First-principles data

rev-vdW-DF2 predicts that AlB5As6 [Pm] has a minimum distance from As to its nearest neighbors of 2.051 angstrom and a maximum first-shell As–neighbour separation r_max of 2.378 angstrom.